Crystal & Symmetry & Case & Theory & Mean lattice thermal conductivity at 300 K by the Boltzmann equation in a learned potential, with one element's mass changed [W/(m K)] & Lattice thermal conductivity in its best direction at 300 K by the Boltzmann equation in a learned potential, with one element's mass changed [W/(m K)] & Lattice thermal conductivity in its worst direction at 300 K by the Boltzmann equation in a learned potential, with one element's mass changed [W/(m K)] & Ratio of the best direction's lattice thermal conductivity to the worst's at 300 K by the Boltzmann equation in a learned potential, with one element's mass changed & Mean lattice thermal conductivity with one isotope of each element at 300 K by the Boltzmann equation in a learned potential, with one element's mass changed [W/(m K)] & Mean width of the phonons, as a share of their frequency, at 300 K by the Boltzmann equation in a learned potential, with one element's mass changed [%] \\
\hline
yttrium vanadium oxide (YVO$_{4}$) & I4$_{1}$/amd & temperature: 300, mass of: Y, mass: 45.0 & Boltzmann equation in PET-MAD, on a structure that the potential relaxed and DFT didn't, with Y's mass set to 45 & 10.92 & 15.17 & 8.79 & 1.73 & 10.94 & 1.67 \\
copper gallium oxide (CuGaO$_{2}$) & R$\bar{3}$m & temperature: 300, mass of: Ga, mass: 52.0 & Boltzmann equation in PET-MAD, on a structure that the potential relaxed and DFT didn't, with Ga's mass set to 52 & 30.25 & 49.25 & 20.75 & 2.37 & 30.95 & 2.08 \\
lithium manganese vanadium oxide (LiMnVO$_{4}$) & Cmcm & temperature: 300, mass of: Li, mass: 63.5 & Boltzmann equation in PET-OMat, on a structure that the potential relaxed and DFT didn't, with Li's mass set to 63.5 & 2.81 & 3.27 & 2.10 & 1.56 & 2.85 & 5.38 \\
BaErCuSe3 & Cmcm & temperature: 300, mass of: Ba, mass: 85.5 & Boltzmann equation in PET-OMat, on a structure that the potential relaxed and DFT didn't, with Ba's mass set to 85.5 & 1.74 & 2.74 & 1.03 & 2.66 & 1.76 & 2.83 \\
calcium tin oxide (Ca$_{2}$Sn$_{3}$O$_{8}$) & C2/m & temperature: 300, mass of: Sn, mass: 47.9 & Boltzmann equation in PET-MAD, on a structure that the potential relaxed and DFT didn't, with Sn's mass set to 47.9 & 11.04 & 12.85 & 7.43 & 1.73 & 11.16 & 1.20 \\
AlSiSe$_{3}$ & P$\bar{3}$1m & temperature: 300, grain: 20, mass of: Al, mass: 115.0 & Boltzmann equation in PET-MAD, on a structure that the potential relaxed and DFT didn't, with Al's mass set to 115 & 3.86 & 5.14 & 1.29 & 3.99 & 3.90 & 1.68 \\
GaPO4 & Cmcm & temperature: 300, mass of: Ga, mass: 50.9 & Boltzmann equation in PET-MAD, on a structure that the potential relaxed and DFT didn't, with Ga's mass set to 50.9 & 8.61 & 10.33 & 6.09 & 1.70 & 8.64 & 2.26 \\